Ge in Fd-3m (in biaxial tension in (110), equal strains in the plane, free along its normal) was studied in DFT (r2SCAN), where its lowest phonon frequency (over a small supercell's wavevectors without the translations, negative if imaginary, at 14% biaxial strain) equals 1.88 THz. Within ωB97M-V//ωB97X-D3(BJ), gaseous MoF(NH2) (name: amidofluoromolybdenum) (remark: a ground state's spin is unsure) is found to have a Mo 5s share of the extra electron's orbital in the relaxed anion of 70 %, a Mo 4d share of the extra electron's orbital in the relaxed anion of 26 % and a root-mean-square radius of the extra electron's orbital in the relaxed anion of 2.4 Å.